DFT results

According to r²SCAN, a Zn atom (bonded to 4 O at 1.96 to 2.08 Å) in In-Ga-Zn oxide (amorphous, 2:1:3 metal atomic ratio) (defect-free, quenched sample 1) (remark: such values missed their lab check; a learned potential made the glass; the sign means little, as η is near 1) has a quadrupole coupling C_Q of ⁶⁷Zn of 18.4 MHz and a field-gradient asymmetry η of 0.96.
At the HSE06 on r²SCAN geometries level, a Zn atom (bonded to 4 O; 3.66 Å from the defect) at an O vacancy holding one H (charge +1; as H on metal; the missing O was bonded to 3 In and 1 Zn; nearest metals Zn at 1.9 Å, In at 2.1 Å, In at 2.5 Å, In at 2.6 Å and Zn at 3.5 Å) in In-Ga-Zn oxide (amorphous, 2:1:1 metal atomic ratio) (remark: such values missed their lab check; a learned potential made the glass) shows a quadrupole coupling C_Q of ⁶⁷Zn of -9.4 MHz.
According to r²SCAN, a Zn atom (bonded to 4 O; 2.47 Å from the defect) at interstitial H (charge -1; as a hydroxyl; nearest metals Zn at 2.5 Å, In at 2.7 Å, In at 2.8 Å, Ga at 2.9 Å and Zn at 2.9 Å) in In-Ga-Zn oxide (amorphous, 2:2:1 metal atomic ratio) (remark: such values missed their lab check; a learned potential made the glass; it may ionize in a larger cell; metals trap two of the electrons, and in HSE06 such forms are almost never as stable as charge +1; includes a lasting rearrangement of the glass) has a quadrupole coupling C_Q of ⁶⁷Zn of -20.2 MHz and a field-gradient asymmetry η of 0.67.
At the r²SCAN level, a Zn atom (bonded to 4 O; 3.81 Å from the defect) at an O vacancy holding one H (charge -1; as H on metal; the missing O was bonded to 1 In, 1 Ga and 1 Zn; nearest metals In at 1.5 Å, Ga at 1.6 Å, Ga at 2.6 Å, Ga at 3.5 Å and Ga at 3.6 Å) in amorphous-phase InGaZnO4 (remark: such values missed their lab check; a learned potential made the glass; the structure isn't a minimum in HSE06; metals trap two of the electrons, and in HSE06 such forms are almost never as stable as charge +1) shows a quadrupole coupling C_Q of ⁶⁷Zn of -27.8 MHz and a field-gradient asymmetry η of 0.24.
At the r²SCAN level, a Zn atom (bonded to 4 O; 2.54 Å from the defect) at an O vacancy (charge +2; the missing O was bonded to 1 In and 3 Zn; nearest metals Zn at 1.9 Å, Zn at 2.1 Å, In at 2.2 Å, Zn at 2.5 Å and Zn at 3.6 Å) in In-Ga-Zn oxide (amorphous, 1:1:4 metal atomic ratio) (remark: such values missed their lab check; a learned potential made the glass) shows a quadrupole coupling C_Q of ⁶⁷Zn of 28.6 MHz and a field-gradient asymmetry η of 0.31.
According to LAK on r²SCAN geometries, a Zn atom (bonded to 4 O at 1.88 to 2.27 Å) in In-Ga-Zn oxide (amorphous, 5:1:3 metal atomic ratio) (defect-free, quenched sample 2) (remark: such values missed their lab check; a learned potential made the glass) has a quadrupole coupling C_Q of ⁶⁷Zn of 42.3 MHz.
According to LAK on r²SCAN geometries, a Zn atom (bonded to 4 O; 3.02 Å from the defect) at an O vacancy holding two H (charge 0; as two H on metals; the missing O was bonded to 1 In and 3 Zn; nearest metals Zn at 1.8 Å, In at 2.1 Å, Zn at 2.1 Å, Zn at 2.6 Å and Zn at 3.5 Å) in In-Ga-Zn oxide (amorphous, 1:1:2 metal atomic ratio) (remark: such values missed their lab check; a learned potential made the glass) has a quadrupole coupling C_Q of ⁶⁷Zn of -23.0 MHz.
At the r²SCAN level, a Zn atom (bonded to 5 O at 1.87 to 2.28 Å) in In-Ga-Zn oxide (amorphous, 2:1:2 metal atomic ratio) (defect-free, quenched sample 1) (remark: such values missed their lab check; a learned potential made the glass) shows a quadrupole coupling C_Q of ⁶⁷Zn of -24.3 MHz and a field-gradient asymmetry η of 0.58.
At the LAK on r²SCAN geometries level, a Zn atom (bonded to 5 O; 3.88 Å from the defect) at interstitial H (charge -1; as H on metal; nearest metals Ga at 1.6 Å, Ga at 2.4 Å, Zn at 2.4 Å, Zn at 2.9 Å and In at 3.2 Å) in In-Ga-Zn oxide (amorphous, 5:1:6 metal atomic ratio) (remark: such values missed their lab check; a learned potential made the glass; usually not the lowest form at this charge; the sign means little, as η is near 1) shows a quadrupole coupling C_Q of ⁶⁷Zn of 27.0 MHz.
According to HSE06 on r²SCAN geometries, a Zn atom (bonded to 4 O; 3.84 Å from the defect) at an O vacancy (charge +2; the missing O was bonded to 3 In and 2 Zn; nearest metals Zn at 2.2 Å, In at 2.4 Å, In at 2.4 Å, Zn at 2.4 Å and In at 2.6 Å) in In-Zn-O in the amorphous phase (In:Zn at. ratio 1:2) (remark: such values missed their lab check; a learned potential made the glass) has a quadrupole coupling C_Q of ⁶⁷Zn of 31.6 MHz.
At the HSE06 on r²SCAN geometries level, a Zn atom (bonded to 5 O; to 4 O without the defect; 3.62 Å from the defect) at an O vacancy holding one H (charge +1; as H on metal; the missing O was bonded to 1 In and 2 Ga; nearest metals Ga at 1.8 Å, In at 2.2 Å, Ga at 2.9 Å, Ga at 3.4 Å and Ga at 3.6 Å) in In-Ga-Zn oxide (amorphous, 2:3:1 metal atomic ratio) (remark: such values missed their lab check; a learned potential made the glass; includes a lasting rearrangement of the glass) shows a quadrupole coupling C_Q of ⁶⁷Zn of -13.8 MHz.
At the LAK on r²SCAN geometries level, a Zn atom (bonded to 4 O at 1.92 to 2.01 Å) in In-Ga-Zn oxide (amorphous, 3:1:1 metal atomic ratio) (defect-free, quenched sample 3) (remark: such values missed their lab check; a learned potential made the glass; the sign means little, as η is near 1) shows a quadrupole coupling C_Q of ⁶⁷Zn of -14.5 MHz.